monoclinic ZrO2 in P21/c, interstitial Li
functional: hybrid DFT (HSE06)
remark: this charge state isn't settled
nearest-neighbor Li-O distance (charge state +1): 1.80 Å
nearest-neighbor Li-O distance (charge state -1): 1.82 Å

indium gallium zinc oxide in R3m, No. 160, Li on the In site
functional: DD-RSH-CAM
remark: this charge state isn't settled
nearest-neighbor Li-O distance (charge state -2): 2.24 Å
magnitude of the Li displacement from its lattice site for defect charge -2: 0.07 Å